- TlCu₃Se₂ [C2/m]: r2SCAN electron occupation of the 6s subshell per thallium atom 1.9, normalized first moment of the occupied Tl 6s projected density of states about the VBM -5.70 eV, electron occupation of the 6p subshell per thallium atom 1.0, electron occupation of the 3d subshell per copper atom 9.8, normalized first moment of the occupied Cu 3d projected density of states about the VBM -2.70 eV, electron occupation of the 4p subshell per selenium atom 4.8
- Ir2PdZn8 [Immm]: r2SCAN electron occupation of the 5d subshell per iridium atom 8.7, Ir 5d-band center vs. EF (occupied states) -2.56 eV, electron occupation of the 4d subshell per palladium atom 9.6, Pd 4d-band center vs. EF (occupied states) -3.56 eV, electron occupation of the 3d subshell per zinc atom 10, Zn 3d-band center vs. EF (occupied states) -7.49 eV
- KCdUCl6 [P-31c]: r2SCAN+U electron occupation of the 3p subshell per potassium atom 6.0, normalized first moment of the occupied K 3p projected density of states about the VBM -14.06 eV, electron occupation of the 4d subshell per cadmium atom 10, normalized first moment of the occupied Cd 4d projected density of states about the VBM -9.21 eV, electron occupation of the 6d subshell per uranium atom 1.6, electron occupation of the 5f subshell per uranium atom 3.2
- C₁₆H₁₀AgClN₂O₄ [Pc]: r2SCAN+rVV10 electron occupation of the 4d subshell per silver atom 9.8, normalized first moment of the occupied Ag 4d projected density of states about the VBM -1.91 eV, electron occupation of the 2p subshell per carbon atom 2.7, normalized first moment of the occupied C 2p projected density of states about the VBM -4.83 eV, electron occupation of the 2p subshell per oxygen atom 4.7, normalized first moment of the occupied O 2p projected density of states about the VBM -3.71 eV
- Sr₂NiIr₃As₄ [P4̄m2]: r2SCAN electron occupation of the 4p subshell per arsenic atom 3.7, As 4p-band center vs. EF (occupied states) -4.42 eV
- Hf3IrCu2Al3 [P-62m]: r2SCAN electron occupation of the 5d subshell per hafnium atom 3.1, Hf 5d-band center vs. EF (occupied states) -2.14 eV, electron occupation of the 5d subshell per iridium atom 8.1, Ir 5d-band center vs. EF (occupied states) -3.35 eV, electron occupation of the 3d subshell per copper atom 9.6, Cu 3d-band center vs. EF (occupied states) -3.59 eV
- CeVO₄ [I4₁/amd]: r2SCAN+U electron occupation of the 5d subshell per cerium atom 1.1, normalized first moment of the occupied Ce 5d projected density of states about the VBM -5.29 eV, electron occupation of the 4f subshell per cerium atom 1.1, normalized first moment of the occupied Ce 4f projected density of states about the VBM -0.46 eV, electron occupation of the 3d subshell per vanadium atom 2.9, normalized first moment of the occupied V 3d projected density of states about the VBM -5.67 eV
- La₂Ga₆Al [P3̄m1]: r2SCAN electron occupation of the 5d subshell per lanthanum atom 2.2, La 5d-band center vs. EF (occupied states) -2.62 eV, electron occupation of the 4f subshell per lanthanum atom 0.2, La 4f-band center vs. EF (occupied states) -1.58 eV, electron occupation of the 4s subshell per gallium atom 1.1, Ga 4s-band center vs. EF (occupied states) -6.26 eV
- Ca₂Ni₃Sn₅ [Cmc2₁]: r2SCAN electron occupation of the 3d subshell per nickel atom 9.0, Ni 3d-band center vs. EF (occupied states) -1.80 eV, electron occupation of the 5s subshell per tin atom 1.6, Sn 5s-band center vs. EF (occupied states) -7.44 eV, electron occupation of the 5p subshell per tin atom 3.0, Sn 5p-band center vs. EF (occupied states) -3.07 eV
- MgRhPdGe [F-43m]: r2SCAN electron occupation of the 4p subshell per germanium atom 3.1, Ge 4p-band center vs. EF (occupied states) -4.48 eV
- TlInSn₂Br₆ [R3]: r2SCAN+rVV10 electron occupation of the 5s subshell per tin atom 1.9, normalized first moment of the occupied Sn 5s projected density of states about the VBM -4.93 eV, electron occupation of the 5p subshell per tin atom 1.5, electron occupation of the 4p subshell per bromine atom 5.3, normalized first moment of the occupied Br 4p projected density of states about the VBM -2.06 eV
- K₄CaU₃S₁₂ [Im3̄m]: r2SCAN+rVV10 electron occupation of the 3p subshell per potassium atom 6.0, normalized first moment of the occupied K 3p projected density of states about the VBM -13.35 eV, electron occupation of the 6d subshell per uranium atom 3.0, electron occupation of the 5f subshell per uranium atom 2.8, normalized first moment of the occupied U 5f projected density of states about the VBM -1.68 eV, electron occupation of the 3p subshell per sulfur atom 4.5
- Ba₆PoO₈ [Fm3̄m]: r2SCAN electron occupation of the 5p subshell per barium atom 5.8, normalized first moment of the occupied Ba 5p projected density of states about the VBM -11.65 eV, electron occupation of the 6p subshell per polonium atom 1.8, normalized first moment of the occupied Po 6p projected density of states about the VBM -4.13 eV, electron occupation of the 2p subshell per oxygen atom 5.3, normalized first moment of the occupied O 2p projected density of states about the VBM -1.76 eV
- Hg₃MnTe₄ [P4̄3m]: r2SCAN+rVV10 electron occupation of the 5d subshell per mercury atom 10, normalized first moment of the occupied Hg 5d projected density of states about the VBM -6.92 eV, electron occupation of the 3d subshell per manganese atom 5.4, normalized first moment of the occupied Mn 3d projected density of states about the VBM -3.20 eV, electron occupation of the 5s subshell per tellurium atom 1.9, normalized first moment of the occupied Te 5s projected density of states about the VBM -11.22 eV
- Ru₂Rh₄Pd [R3̄m]: r2SCAN electron occupation of the 4d subshell per ruthenium atom 7.1, Ru 4d-band center vs. EF (occupied states) -3.28 eV, electron occupation of the 4d subshell per rhodium atom 8.1, Rh 4d-band center vs. EF (occupied states) -3.11 eV, electron occupation of the 4d subshell per palladium atom 9.2, Pd 4d-band center vs. EF (occupied states) -3.05 eV
- Cs₃K₂AuSb₂ [R3̄m]: r2SCAN+rVV10 electron occupation of the 5s subshell per antimony atom 1.8, normalized first moment of the occupied Sb 5s projected density of states about the VBM -7.98 eV, electron occupation of the 5p subshell per antimony atom 4.6, normalized first moment of the occupied Sb 5p projected density of states about the VBM -0.81 eV
- MnFe₂I₆Br₂ [P3̄]: r2SCAN+U+rVV10 electron occupation of the 3d subshell per manganese atom 5.3, normalized first moment of the occupied Mn 3d projected density of states about the VBM -3.87 eV, electron occupation of the 3d subshell per iron atom 6.1, normalized first moment of the occupied Fe 3d projected density of states about the VBM -5.55 eV, electron occupation of the 5p subshell per iodine atom 5.4, normalized first moment of the occupied I 5p projected density of states about the VBM -1.66 eV
- LaScIn₂ [P4/mmm]: r2SCAN electron occupation of the 5d subshell per lanthanum atom 2.3, La 5d-band center vs. EF (occupied states) -1.75 eV, electron occupation of the 4f subshell per lanthanum atom 0.1, La 4f-band center vs. EF (occupied states) -1.00 eV, electron occupation of the 3d subshell per scandium atom 1.8, Sc 3d-band center vs. EF (occupied states) -1.62 eV
- Ti₄CoNiP₂ [Pm]: r2SCAN electron occupation of the 3p subshell per phosphorus atom 3.9, P 3p-band center vs. EF (occupied states) -4.55 eV
- LaMoON2 [P21/c]: r2SCAN electron occupation of the 5d subshell per lanthanum atom 1.2, La 5d-band center vs. EF (occupied states) -4.52 eV, electron occupation of the 4f subshell per lanthanum atom 0.2, La 4f-band center vs. EF (occupied states) -3.21 eV, electron occupation of the 4d subshell per molybdenum atom 3.9, Mo 4d-band center vs. EF (occupied states) -4.63 eV
- Mg₅CdO₆ [C2/m]: r2SCAN electron occupation of the 4d subshell per cadmium atom 9.9, normalized first moment of the occupied Cd 4d projected density of states about the VBM -6.67 eV, electron occupation of the 2p subshell per oxygen atom 5.5, normalized first moment of the occupied O 2p projected density of states about the VBM -2.23 eV
- YCuGe3 [P2/m]: r2SCAN electron occupation of the 4d subshell per yttrium atom 2.2, Y 4d-band center vs. EF (occupied states) -2.97 eV, electron occupation of the 3d subshell per copper atom 9.7, Cu 3d-band center vs. EF (occupied states) -4.23 eV, electron occupation of the 4s subshell per germanium atom 1.4, Ge 4s-band center vs. EF (occupied states) -9.21 eV
- Sr2PtSnO6 [P21/c]: r2SCAN electron occupation of the 2p subshell per oxygen atom 5.1, normalized first moment of the occupied O 2p projected density of states about the VBM -2.98 eV
- BiZrSi₂O₈ [I4̄m2]: r2SCAN electron occupation of the 6s subshell per bismuth atom 1.5, Bi 6s-band center vs. EF (occupied states) -8.34 eV, electron occupation of the 6p subshell per bismuth atom 1.1, Bi 6p-band center vs. EF (occupied states) -5.38 eV, electron occupation of the 4d subshell per zirconium atom 1.7, Zr 4d-band center vs. EF (occupied states) -4.40 eV
- C₆H₂₆N₄O₁₀S₂ [P1̄]: r2SCAN+rVV10 electron occupation of the 2p subshell per carbon atom 2.9, normalized first moment of the occupied C 2p projected density of states about the VBM -4.89 eV, electron occupation of the 1s subshell per hydrogen atom 0.6, normalized first moment of the occupied H 1s projected density of states about the VBM -5.74 eV, electron occupation of the 2p subshell per oxygen atom 4.9, normalized first moment of the occupied O 2p projected density of states about the VBM -2.49 eV
- AgVTe₄ [C2/m]: r2SCAN+rVV10 electron occupation of the 4d subshell per silver atom 9.8, Ag 4d-band center vs. EF (occupied states) -4.82 eV, electron occupation of the 3d subshell per vanadium atom 3.8, V 3d-band center vs. EF (occupied states) -1.67 eV, electron occupation of the 5s subshell per tellurium atom 1.9, Te 5s-band center vs. EF (occupied states) -11.47 eV
- Bi₂CuF₁₁ [P1̄]: r2SCAN+U electron occupation of the 6s subshell per bismuth atom 1.2, normalized first moment of the occupied Bi 6s projected density of states about the VBM -8.69 eV, electron occupation of the 6p subshell per bismuth atom 0.8, normalized first moment of the occupied Bi 6p projected density of states about the VBM -4.96 eV, electron occupation of the 3d subshell per copper atom 9.0, normalized first moment of the occupied Cu 3d projected density of states about the VBM -3.27 eV
- YNiSn₄ [Cmmm]: r2SCAN electron occupation of the 5p subshell per tin atom 2.7, Sn 5p-band center vs. EF (occupied states) -3.42 eV
- Ba₃Rh₇P₂ [R3̄m]: r2SCAN electron occupation of the 5p subshell per barium atom 5.9, Ba 5p-band center vs. EF (occupied states) -13.21 eV, electron occupation of the 4d subshell per rhodium atom 8.5, Rh 4d-band center vs. EF (occupied states) -2.18 eV, electron occupation of the 3p subshell per phosphorus atom 3.4, P 3p-band center vs. EF (occupied states) -5.43 eV
- BiInTeO₆ [P3̄1c]: r2SCAN electron occupation of the 2p subshell per oxygen atom 5.0, normalized first moment of the occupied O 2p projected density of states about the VBM -2.89 eV
- antiperovskite Yb3SnO [Pm-3m]: r2SCAN electron occupation of the 5p subshell per tin atom 2.9, Sn 5p-band center vs. EF (occupied states) -2.31 eV, electron occupation of the 2p subshell per oxygen atom 4.9, O 2p-band center vs. EF (occupied states) -5.90 eV
- C₂₄H₂₈F₁₀N₂O₆ [P1̄]: r2SCAN+rVV10 electron occupation of the 2p subshell per carbon atom 2.5, normalized first moment of the occupied C 2p projected density of states about the VBM -6.22 eV, electron occupation of the 1s subshell per hydrogen atom 0.7, normalized first moment of the occupied H 1s projected density of states about the VBM -5.91 eV, electron occupation of the 2p subshell per oxygen atom 4.4, normalized first moment of the occupied O 2p projected density of states about the VBM -4.19 eV